When an antiparallel bilayer of boron phosphide on MoS2 in AbA Cb stacking (stacking written from the bottom layer up, anion sites capitalized, lattice mismatch fully accommodated by strain) is calculated with RPA@PBEsol on r2SCAN+rVV10 geometries (remark: not checked against measurements; sensitive to the layer spacing, which this method didn't relax), the energy relative to AbA Ba stacking is -25.04 meV per unit cell.